formula, symmetry, method, remark, energy of mixing from Mg4SnS3Te2 and Mg4SnSe3Te2 in the R3m structure [meV/atom]
Mg4SnSeS2Te2, "Pm, No. 6", HSE06, doubtful: it includes the strain energy of another functional's geometry, 1.067